Relaxed structures from a DFT study of interstitial N at the perfect basal screw dislocation in GaN (P63mc)

They can include metastable forms and reference structures, such as a clean host or a free molecule. Learned potentials proposed many of the starting structures, and made any amorphous part.

The defect in the perfect supercell (Ga288N289, charge +3), relaxed in r2SCAN:
577
Lattice="16.5425 -15.5511 0 16.5425 15.5511 0 0 0 12.7345" pbc="T T T"
N 18.41 -13.675 0.049
Ga 14.689 -12.992 0.01
N 14.674 -11.021 0.023
N 20.267 -11.021 0.023
Ga 12.784 -10.37 0.036
N 12.865 -8.422 0.002
N 18.392 -8.39 0.017
N 23.894 -8.422 0.001
Ga 9.187 -7.779 0.001
Ga 14.676 -7.723 0.033
N 9.198 -5.828 0
N 14.705 -5.801 0.006
N 20.221 -5.805 0
N 25.728 -5.829 0.001
Ga 7.359 -5.193 0.001
Ga 12.857 -5.168 0.001
Ga 18.381 -5.168 -0.001
Ga 23.897 -5.181 0.002
N 7.363 -3.237 0.001
N 12.871 -3.226 0
N 23.888 -3.234 0
N 29.396 -3.242 0.001
Ga 3.704 -2.632 0.003
Ga 9.201 -2.598 0.001
Ga 14.707 -2.581 0
Ga 20.218 -2.581 0.001
Ga 25.727 -2.597 0.001
N 3.716 -0.669 0.007
N 31.221 -0.667 0.025
N 9.202 -0.645 0
N 14.71 -0.636 -0.001
N 20.217 -0.636 0
N 25.726 -0.645 0
Ga 7.371 -0.013 0.001
Ga 12.874 0.003 0
Ga 18.381 0.009 0
Ga 23.887 -0.001 0.001
Ga 29.377 -0.017 0.009
N 29.404 1.944 0.001
N 12.872 1.953 0
N 18.381 1.958 0
N 23.891 1.95 0
Ga 3.703 2.551 0.012
Ga 9.206 2.584 0
Ga 14.71 2.595 0
Ga 20.218 2.595 0
Ga 25.723 2.584 0.001
N 14.709 4.547 0
N 20.22 4.547 -0.001
N 25.731 4.538 0.001
Ga 12.874 5.181 0
Ga 18.382 5.185 -0.001
Ga 23.887 5.179 0.001
N 12.867 7.136 0
N 18.382 7.141 -0.001
N 23.898 7.131 0
Ga 9.199 7.772 0.001
Ga 14.705 7.772 -0.001
Ga 20.22 7.771 0.001
N 20.221 9.732 0.001
Ga 12.858 10.353 0.001
Ga 18.383 10.361 -0.001
Ga 14.687 12.923 0.016
Ga 1.894 -0.126 0.09
Ga 18.646 -10.188 0.448
N 15.626 -13.607 1.589
Ga 17.458 -13 1.608
N 11.926 -11.023 1.612
N 17.457 -11.026 1.617
Ga 21.231 -10.37 1.646
Ga 15.609 -10.348 1.605
N 10.109 -8.422 1.593
N 15.623 -8.409 1.59
N 21.137 -8.424 1.591
Ga 11.934 -7.771 1.6
Ga 22.994 -7.77 1.595
Ga 17.436 -7.723 1.626
N 6.441 -5.829 1.592
N 11.953 -5.826 1.592
N 17.46 -5.805 1.595
N 22.972 -5.826 1.592
Ga 10.11 -5.186 1.593
Ga 15.618 -5.155 1.601
Ga 21.144 -5.168 1.6
Ga 26.649 -5.19 1.593
N 4.608 -3.243 1.598
N 10.118 -3.236 1.592
N 15.626 -3.22 1.593
N 21.134 -3.227 1.593
N 26.643 -3.238 1.593
Ga 6.449 -2.607 1.595
Ga 11.953 -2.588 1.594
Ga 17.464 -2.579 1.592
Ga 22.974 -2.588 1.593
Ga 28.478 -2.606 1.595
N 0.906 -0.672 1.623
N 6.452 -0.649 1.595
N 11.956 -0.639 1.592
N 17.465 -0.635 1.591
N 22.972 -0.64 1.592
N 28.477 -0.648 1.598
Ga 4.627 -0.023 1.608
Ga 10.121 -0.005 1.592
Ga 15.627 0.006 1.591
Ga 21.135 0.005 1.592
Ga 26.635 -0.011 1.595
Ga 32.155 -0.025 1.603
N 4.609 1.941 1.598
N 10.116 1.948 1.591
N 26.644 1.944 1.593
N 15.627 1.956 1.591
N 21.136 1.954 1.591
Ga 6.461 2.569 1.597
Ga 11.957 2.59 1.591
Ga 17.463 2.597 1.591
Ga 22.971 2.59 1.592
Ga 28.472 2.572 1.6
N 6.473 4.526 1.599
N 11.954 4.542 1.591
N 17.464 4.548 1.591
N 22.975 4.542 1.592
Ga 10.123 5.178 1.592
Ga 15.628 5.184 1.591
Ga 21.136 5.182 1.591
Ga 26.625 5.179 1.601
N 10.108 7.13 1.592
N 15.625 7.14 1.591
N 21.14 7.136 1.591
Ga 11.95 7.769 1.593
Ga 17.464 7.771 1.591
Ga 22.977 7.768 1.592
N 11.942 9.722 1.593
N 17.464 9.732 1.59
Ga 15.62 10.347 1.596
Ga 21.146 10.351 1.596
N 15.618 12.306 1.598
Ga 17.453 12.916 1.611
N 18.387 -13.612 3.187
Ga 14.692 -12.974 3.188
N 14.704 -11.015 3.177
N 20.221 -11.016 3.184
Ga 12.853 -10.371 3.191
N 12.868 -8.422 3.183
N 18.38 -8.427 3.181
N 23.895 -8.423 3.185
Ga 9.186 -7.78 3.186
Ga 14.692 -7.767 3.194
Ga 20.226 -7.767 3.189
N 9.198 -5.829 3.184
N 14.709 -5.824 3.184
N 20.216 -5.826 3.183
N 25.728 -5.829 3.184
Ga 7.359 -5.193 3.185
Ga 12.865 -5.178 3.185
Ga 18.386 -5.164 3.19
Ga 23.896 -5.184 3.186
N 7.364 -3.239 3.185
N 12.873 -3.232 3.183
N 18.381 -3.225 3.185
N 23.888 -3.236 3.184
N 29.403 -3.238 3.184
Ga 3.685 -2.612 3.187
Ga 9.202 -2.599 3.185
Ga 14.706 -2.58 3.186
Ga 20.219 -2.581 3.186
Ga 25.725 -2.598 3.185
N 3.682 -0.65 3.185
N 9.204 -0.646 3.185
N 14.711 -0.635 3.184
N 20.218 -0.636 3.184
N 25.724 -0.646 3.186
N 31.239 -0.649 3.186
Ga 1.847 -0.026 3.201
Ga 7.373 -0.015 3.188
Ga 12.874 0.003 3.184
Ga 18.381 0.008 3.184
Ga 23.886 -0.003 3.185
Ga 29.396 -0.016 3.187
N 7.365 1.941 3.187
N 23.89 1.948 3.184
N 29.408 1.943 3.184
N 12.872 1.953 3.183
N 18.381 1.957 3.183
Ga 3.689 2.57 3.189
Ga 9.209 2.582 3.185
Ga 14.71 2.594 3.183
Ga 20.217 2.594 3.183
Ga 25.722 2.583 3.186
N 9.207 4.536 3.187
N 14.71 4.546 3.182
N 20.219 4.546 3.183
N 25.726 4.536 3.189
Ga 7.388 5.178 3.196
Ga 12.875 5.18 3.183
Ga 18.381 5.183 3.183
Ga 23.885 5.179 3.186
N 12.866 7.133 3.184
N 18.382 7.138 3.183
N 23.897 7.131 3.184
Ga 9.198 7.772 3.185
Ga 14.705 7.767 3.185
Ga 20.221 7.767 3.184
N 14.701 9.723 3.185
N 20.224 9.722 3.185
Ga 18.386 10.348 3.187
Ga 12.862 10.357 3.185
N 18.388 12.307 3.189
Ga 14.695 12.941 3.189
Ga 18.386 -10.375 3.252
N 15.62 -13.61 4.775
Ga 17.454 -12.996 4.776
N 11.946 -11.017 4.775
N 17.439 -11.035 4.775
Ga 15.601 -10.37 4.775
Ga 21.163 -10.372 4.776
N 10.112 -8.422 4.775
N 15.626 -8.422 4.775
N 21.137 -8.424 4.776
Ga 11.94 -7.776 4.775
Ga 17.455 -7.763 4.775
Ga 22.985 -7.775 4.776
N 6.44 -5.828 4.775
N 11.954 -5.828 4.775
N 17.464 -5.824 4.776
N 22.972 -5.829 4.776
Ga 10.113 -5.187 4.775
Ga 15.623 -5.172 4.775
Ga 21.141 -5.178 4.776
Ga 26.65 -5.19 4.776
N 4.604 -3.239 4.776
N 10.119 -3.237 4.775
N 15.627 -3.229 4.775
N 21.133 -3.233 4.776
N 26.645 -3.238 4.776
Ga 6.445 -2.606 4.775
Ga 11.954 -2.591 4.775
Ga 17.462 -2.578 4.776
Ga 22.972 -2.591 4.776
Ga 28.48 -2.604 4.775
N 0.914 -0.651 4.776
N 6.443 -0.649 4.776
N 11.959 -0.642 4.776
N 17.464 -0.634 4.776
N 22.97 -0.642 4.775
N 28.482 -0.648 4.775
Ga 4.612 -0.019 4.776
Ga 10.125 -0.007 4.776
Ga 15.627 0.009 4.776
Ga 21.134 0.005 4.775
Ga 26.641 -0.01 4.775
Ga 32.157 -0.021 4.776
N 4.605 1.942 4.776
N 10.12 1.946 4.776
N 26.649 1.945 4.775
N 15.626 1.957 4.775
N 21.135 1.954 4.775
Ga 6.452 2.577 4.776
Ga 11.96 2.589 4.776
Ga 17.464 2.596 4.775
Ga 22.97 2.589 4.775
Ga 28.479 2.579 4.775
N 6.443 4.534 4.776
N 11.959 4.541 4.776
N 17.464 4.547 4.775
N 22.972 4.541 4.775
Ga 10.13 5.179 4.776
Ga 15.627 5.181 4.776
Ga 21.134 5.18 4.775
Ga 26.642 5.177 4.775
N 10.11 7.131 4.776
N 15.624 7.134 4.776
N 21.14 7.133 4.775
Ga 11.951 7.77 4.776
Ga 17.462 7.766 4.776
Ga 22.976 7.769 4.775
N 11.943 9.723 4.776
N 17.461 9.723 4.776
Ga 15.622 10.353 4.776
Ga 21.145 10.354 4.776
N 15.623 12.313 4.776
Ga 17.461 12.937 4.776
Ga 18.386 -10.375 6.298
Ga 1.847 -0.026 6.35
N 18.387 -13.612 6.365
Ga 14.692 -12.974 6.363
N 14.703 -11.015 6.373
N 20.221 -11.016 6.367
Ga 12.853 -10.372 6.36
N 12.868 -8.422 6.367
N 18.38 -8.427 6.37
N 23.895 -8.423 6.366
Ga 9.186 -7.78 6.365
Ga 14.692 -7.767 6.357
Ga 20.226 -7.767 6.362
N 9.198 -5.829 6.367
N 14.709 -5.824 6.366
N 20.216 -5.826 6.368
N 25.728 -5.829 6.367
Ga 7.359 -5.193 6.366
Ga 12.865 -5.178 6.365
Ga 18.386 -5.164 6.361
Ga 23.896 -5.184 6.365
N 7.364 -3.239 6.366
N 12.873 -3.232 6.367
N 18.381 -3.225 6.367
N 23.888 -3.236 6.367
N 29.403 -3.238 6.367
Ga 3.685 -2.612 6.364
Ga 9.202 -2.599 6.366
Ga 14.706 -2.58 6.365
Ga 20.219 -2.581 6.365
Ga 25.725 -2.598 6.366
N 3.682 -0.65 6.366
N 9.204 -0.646 6.366
N 14.711 -0.635 6.367
N 20.218 -0.636 6.367
N 25.724 -0.646 6.365
N 31.239 -0.649 6.365
Ga 7.373 -0.015 6.363
Ga 12.874 0.003 6.367
Ga 18.381 0.008 6.367
Ga 23.886 -0.003 6.366
Ga 29.396 -0.016 6.364
N 7.365 1.941 6.364
N 23.89 1.948 6.367
N 29.408 1.943 6.367
N 12.872 1.953 6.368
N 18.381 1.957 6.368
Ga 3.689 2.57 6.362
Ga 9.209 2.582 6.366
Ga 14.71 2.594 6.368
Ga 20.217 2.594 6.368
Ga 25.722 2.583 6.365
N 9.207 4.536 6.364
N 14.71 4.546 6.369
N 20.219 4.546 6.368
N 25.725 4.536 6.362
Ga 7.388 5.178 6.356
Ga 12.875 5.18 6.368
Ga 18.381 5.183 6.368
Ga 23.885 5.179 6.365
N 12.866 7.133 6.367
N 18.382 7.138 6.368
N 23.897 7.131 6.367
Ga 9.198 7.772 6.366
Ga 14.705 7.767 6.366
Ga 20.221 7.767 6.367
N 14.701 9.723 6.366
N 20.224 9.722 6.366
Ga 18.386 10.348 6.364
Ga 12.862 10.357 6.367
N 18.388 12.307 6.362
Ga 14.695 12.941 6.362
Ga 17.458 -13 7.943
N 11.926 -11.023 7.938
N 17.456 -11.026 7.934
Ga 21.231 -10.37 7.905
Ga 15.608 -10.348 7.945
Ga 17.436 -7.724 7.925
N 0.906 -0.671 7.928
Ga 4.627 -0.023 7.943
Ga 32.154 -0.025 7.948
Ga 26.624 5.179 7.949
Ga 17.453 12.917 7.94
N 15.626 -13.607 7.962
N 10.109 -8.422 7.958
N 15.623 -8.409 7.961
N 21.137 -8.424 7.96
Ga 11.934 -7.771 7.95
Ga 22.994 -7.77 7.956
N 6.441 -5.829 7.959
N 11.953 -5.826 7.959
N 17.46 -5.805 7.956
N 22.972 -5.826 7.959
Ga 10.11 -5.186 7.958
Ga 15.618 -5.155 7.95
Ga 21.144 -5.168 7.951
Ga 26.649 -5.19 7.958
N 4.608 -3.243 7.953
N 10.118 -3.236 7.959
N 15.626 -3.22 7.958
N 21.134 -3.227 7.958
N 26.643 -3.238 7.958
Ga 6.449 -2.607 7.956
Ga 11.953 -2.588 7.957
Ga 17.464 -2.579 7.959
Ga 22.974 -2.588 7.958
Ga 28.478 -2.606 7.955
N 6.452 -0.649 7.956
N 11.956 -0.639 7.959
N 17.465 -0.635 7.96
N 22.972 -0.64 7.959
N 28.476 -0.648 7.953
Ga 10.121 -0.005 7.959
Ga 15.627 0.006 7.959
Ga 21.135 0.005 7.959
Ga 26.635 -0.011 7.956
N 4.609 1.941 7.953
N 10.116 1.948 7.96
N 26.644 1.944 7.958
N 15.627 1.956 7.96
N 21.136 1.954 7.959
Ga 6.461 2.569 7.955
Ga 11.957 2.59 7.96
Ga 17.463 2.597 7.959
Ga 22.971 2.59 7.958
Ga 28.472 2.572 7.951
N 6.473 4.526 7.952
N 11.954 4.542 7.96
N 17.464 4.548 7.96
N 22.975 4.542 7.958
Ga 10.123 5.178 7.96
Ga 15.628 5.184 7.96
Ga 21.136 5.182 7.959
N 10.108 7.13 7.959
N 15.625 7.14 7.96
N 21.14 7.136 7.96
Ga 11.95 7.769 7.958
Ga 17.464 7.771 7.96
Ga 22.977 7.768 7.959
N 11.942 9.722 7.958
N 17.464 9.732 7.961
Ga 15.62 10.348 7.955
Ga 21.146 10.351 7.955
N 15.618 12.306 7.953
Ga 18.646 -10.188 9.102
N 18.41 -13.674 9.503
Ga 14.688 -12.992 9.54
N 14.673 -11.021 9.527
N 20.267 -11.021 9.528
Ga 12.783 -10.37 9.514
N 12.865 -8.422 9.549
N 18.391 -8.39 9.535
Ga 9.187 -7.779 9.55
Ga 14.675 -7.723 9.517
N 14.705 -5.801 9.545
Ga 12.857 -5.167 9.55
Ga 23.897 -5.181 9.55
Ga 3.704 -2.632 9.548
Ga 20.218 -2.581 9.55
N 3.716 -0.669 9.544
N 31.221 -0.667 9.526
Ga 1.894 -0.125 9.462
Ga 29.377 -0.017 9.541
N 29.403 1.944 9.549
Ga 3.703 2.552 9.54
Ga 25.723 2.584 9.55
N 25.731 4.538 9.549
N 20.221 9.732 9.55
Ga 14.687 12.923 9.535
N 23.894 -8.422 9.55
Ga 20.266 -7.725 9.553
N 9.198 -5.828 9.551
N 20.221 -5.805 9.552
N 25.728 -5.829 9.55
Ga 7.359 -5.193 9.55
Ga 18.381 -5.168 9.552
N 7.363 -3.237 9.55
N 12.871 -3.226 9.551
N 18.379 -3.23 9.553
N 23.888 -3.234 9.551
N 29.396 -3.242 9.55
Ga 9.201 -2.598 9.55
Ga 14.707 -2.581 9.551
Ga 25.727 -2.597 9.55
N 9.202 -0.645 9.551
N 14.71 -0.636 9.552
N 20.217 -0.636 9.551
N 25.726 -0.645 9.551
Ga 7.371 -0.013 9.55
Ga 12.874 0.003 9.551
Ga 18.381 0.009 9.551
Ga 23.887 -0.001 9.55
N 7.359 1.944 9.553
N 12.872 1.953 9.551
N 18.381 1.958 9.551
N 23.891 1.95 9.551
Ga 9.206 2.584 9.551
Ga 14.71 2.595 9.551
Ga 20.218 2.595 9.551
N 9.2 4.537 9.553
N 14.709 4.547 9.551
N 20.22 4.547 9.551
Ga 7.378 5.179 9.554
Ga 12.874 5.181 9.551
Ga 18.382 5.185 9.551
Ga 23.887 5.179 9.55
N 12.867 7.136 9.551
N 18.382 7.141 9.552
N 23.898 7.131 9.551
Ga 9.199 7.772 9.55
Ga 14.705 7.772 9.552
Ga 20.22 7.771 9.55
N 14.702 9.731 9.553
Ga 12.858 10.353 9.55
Ga 18.383 10.361 9.552
N 18.384 12.339 9.553
N 15.586 -13.654 11.142
Ga 17.466 -13.745 11.143
N 18.076 -11.528 11.144
N 11.944 -11.013 11.143
N 17.178 -10.869 11.137
Ga 21.172 -10.348 11.143
Ga 15.166 -10.204 11.142
N 10.111 -8.421 11.143
N 15.586 -8.371 11.143
N 21.139 -8.411 11.143
Ga 11.935 -7.77 11.143
Ga 17.448 -7.78 11.143
Ga 23 -7.769 11.143
N 6.442 -5.83 11.143
N 11.954 -5.825 11.143
N 17.462 -5.848 11.143
N 22.973 -5.825 11.143
Ga 10.11 -5.185 11.143
Ga 15.622 -5.168 11.143
Ga 21.149 -5.158 11.143
Ga 26.648 -5.19 11.143
N 4.611 -3.246 11.143
N 10.117 -3.235 11.143
N 15.629 -3.229 11.143
N 21.136 -3.222 11.143
N 26.644 -3.237 11.143
Ga 6.451 -2.606 11.143
Ga 11.951 -2.585 11.143
Ga 17.463 -2.576 11.143
Ga 22.976 -2.586 11.143
Ga 28.479 -2.606 11.143
N 6.446 -0.647 11.143
N 11.955 -0.638 11.143
N 17.464 -0.633 11.143
N 22.973 -0.638 11.143
N 28.483 -0.647 11.143
N 0.919 -0.542 11.143
Ga 32.057 -0.105 11.143
Ga 4.619 -0.023 11.143
Ga 10.121 -0.004 11.143
Ga 15.627 0.009 11.143
Ga 21.135 0.004 11.143
Ga 26.637 -0.009 11.143
N 4.594 1.948 11.143
N 10.116 1.948 11.143
N 26.647 1.946 11.143
N 15.627 1.957 11.143
N 21.136 1.954 11.143
Ga 6.453 2.58 11.143
Ga 11.957 2.59 11.143
Ga 17.464 2.597 11.143
Ga 22.971 2.59 11.143
Ga 28.475 2.577 11.143
N 6.436 4.537 11.143
N 11.954 4.543 11.143
N 17.464 4.549 11.143
N 22.975 4.543 11.143
Ga 10.124 5.178 11.143
Ga 15.627 5.185 11.143
Ga 21.136 5.184 11.143
Ga 26.629 5.18 11.143
N 10.108 7.131 11.143
N 15.625 7.141 11.143
N 21.14 7.139 11.143
Ga 11.949 7.768 11.143
Ga 17.463 7.774 11.143
Ga 22.978 7.768 11.143
N 11.941 9.722 11.143
N 17.462 9.738 11.143
Ga 21.148 10.348 11.143
Ga 15.623 10.362 11.143
N 15.624 12.339 11.143
Ga 17.46 12.947 11.143
Ga 20.266 -7.724 12.732
N 18.379 -3.23 12.732
N 7.359 1.944 12.732
N 9.199 4.537 12.733
Ga 7.378 5.179 12.732
N 14.702 9.731 12.732
N 18.384 12.339 12.732
